Task: estimate the PBEsol result for M'-YTaO4 (space group P2/c) (shear strain of +1.2% between the [010] and [001] directions).
Answer: direction-averaged hole mass m_h (harmonic mean) 1.834 m_0, strain energy per atom 0.342 meV/atom and shearing stress (τ) 0.755 GPa

Q: What does PBEsol give for orthorhombic V2O5 (space group Pbam) (remark: doubtful: it relaxed to a cell whose proportions differ from the given one's by over 8%)?
A: The direction-averaged hole mass m_h (harmonic mean) is 2.707 m_0.

Q: What does PBEsol give for tetragonal Zr3Pt4Sb2As2 (space group I-42m)?
A: The direction-averaged hole mass m_h (harmonic mean) is 0.467 m_0.

Task: estimate the r2SCAN result for triclinic YScAlIn3Te6 (space group P1).
Answer: direction-averaged hole mass m_h (harmonic mean) 0.553 m_0 and E − E(C2 order, 40% unlike pairs) 5.947 meV/atom